Computed values

crystal & symmetry & case & functional & volume [Å³/atom] \\
\hline
HfZr3O8 & P4/mmm & at 2.5 GPa & PBEsol & 11 \\